DFT results

r2SCAN+rVV10 predicts that MgGe2HfO5 [P3m1] (at 0.5 GPa) has a computed band gap of 1.27 eV.